{"formula": "non-crystalline Al2O3 on the (-201) plane of beta-phase Ga2O3", "case": "interstitial H (charge +1; 0.1 Å into the amorphous Al2O3 from the interface; nearest its centre are H at 0.0 Å, O at 1.0 Å and O at 2.1 Å) in a stack", "xc": "PBEsol on HSE06 geometries", "remark": "atoms' shifts narrowly missed their lab check; one small model of the interface; the glass has partly ordered", "defect-induced chemical shift of the oxygen 1s binding energy (initial state, one atom, higher-valued of 2 environments at 2.7 Å from the defect centre) [eV]": 0.69, "defect-induced O 1s core-level binding-energy shift without final-state effects, for an individual atom 2.8 Å from the defect centre [eV]": 0.36, "defect-induced Al 2p core-level binding-energy shift without final-state effects, for an individual atom 2.8 Å from the defect centre [eV]": 0.45, "defect-induced O 1s BE shift without final-state effects (one atom 3.2 Å from the defect center, lower signed value of the 2 site types there) [eV]": 0.38, "defect-induced chemical shift of the oxygen 1s binding energy (initial state, one atom, higher-valued of 2 environments at 3.2 Å from the defect centre) [eV]": 0.44, "defect-induced O 1s core-level binding-energy shift without final-state effects, for an individual atom 3.3 Å from the defect centre [eV]": 0.40}
{"formula": "ordered Mg0.25Zn0.75Se", "sg": "P-43m", "case": "As_Mg, alloy with an ordered atomic arrangement", "xc": "DD-RSH-CAM", "full width at half maximum of the emission band at 300 K for hole capture at charge 0 [eV]": 0.54}
{"formula": "α-cristobalite SiO2(101) with 4.9 single silanols per nm²", "case": "band of the O-H stretch of OH bonded to Hf (the 2nd highest in wavenumber of 3 such; one mode per cell) at the reacting site before the step Hf-O-H* + SiH(NMe2)3 → Hf-O-SiH(NMe2)2* + HNMe2 (earlier: HfCl4 binds at O-H and loses Cl as HCl, then H2O replaces the grafted group's Cl with OH, releasing HCl (three times)), 1.6 nm² cell", "xc": "rev-vdW-DF2", "average length of the stretching bonds [Å]": 0.969}
{"formula": "a-In-Ga-O (cation ratio In:Ga = 2:1)", "case": "O atom (of a hydroxyl; neighbours In at 2.11 Å (which has 5 O), In at 2.25 Å (5 O), In at 2.31 Å (6 O); H at 0.989 Å; 0.99 Å from the defect) at interstitial H (charge +1; as a hydroxyl; nearest metals In at 2.5 Å, In at 2.6 Å, Ga at 2.6 Å, In at 2.6 Å and In at 2.7 Å), broadened by 1 eV, energy scale aligned to the experimental peak of ZnO", "xc": "LAK with a full core hole on r2SCAN geometries", "remark": "not checked against measurements; a learned potential made the glass", "cross section at the 1st of 3 maxima in the O K-edge NEXAFS spectrum [Mb]": 1.08, "σ_peak (O K-edge, 2nd of 3 peaks) [Mb]": 1.43, "O K-edge XANES peak cross-section (peak 3 of 3) [Mb]": 0.76}
{"formula": "BP", "sg": "F-43m", "case": "shear plane (111), shear direction [11-2], remaining stresses zero", "xc": "r²SCAN", "shear-induced dilatation at 42% shear strain [%]": -2.2, "shear-induced dilatation at 45.5% shear strain [%]": -2.2, "shear-induced dilatation at 46.4% shear strain [%]": -1.8, "shear-induced dilatation at 47.2% shear strain [%]": -0.5}
{"formula": "amorphous In-Ga-Zn oxide (In:Ga:Zn = 2:1:1)", "case": "O atom (of those within 4 Å) whose 1s level changes most at an O vacancy (charge 0)", "xc": "LAK with a full core hole on r2SCAN geometries", "remark": "such values missed their lab check; a learned potential made the glass; some sites may ionize in a larger cell; some sites include a lasting rearrangement of the glass", "centroid shift of the O K-edge X-ray absorption, same atom with versus without the defect, mean over 3 sites bonded to 4 In [eV]": -0.03, "average defect-induced shift in the spectral centroid of the O K edge, same atom with and without the defect, for the 3 absorbing sites bonded to 1 In, 1 Ga and 2 Zn [eV]": 0.01}
{"formula": "reaction RhCp(CO)2(g) + 29/4 O2(g) → Rh(s) + 7 CO2(g) + 5/2 H2O(g)", "xc": "RPBE//rev-vdW-DF2", "remark": "this method missed its lab check, putting depositions too far uphill", "ΔE_rxn (electronic) [eV]": -30.69, "Gibbs free energy of reaction at 200 °C and 1 bar partial pressure of each gas [eV]": -30.89, "Gibbs free energy of reaction at 300 °C and 1 bar partial pressure of each gas [eV]": -30.98, "Gibbs free energy of reaction at 400 °C and 1 bar partial pressure of each gas [eV]": -31.08}
{"formula": "sixfold-coordinated site on the α-AlF3 (01-12) surface", "case": "reaction Al* + F* + C2H6(g) → Al(C2H5)* + HF(g) at a top Al atom (originally bonded to 6 F), 1.92 nm² surface cell", "xc": "RPBE//r2SCAN+rVV10", "remark": "not checked against measurements", "ΔE_rxn for the ligand-uptake step [eV]": 2.22}